Simulation summary

SCAN run on NiAs-type scandium monotelluride finished: density of states within about 0.2 eV of the Fermi energy = 0.759 states/eV per atom, average v_F = 3.131 10⁵ m/s
PBE run on hcp Fe (P63/mmc), +3% uniaxial strain along [11-20], other dimensions held (remark: doubtful) finished: softest optical mode frequency at q = 0 (negative if unstable) = 225.8 cm^-1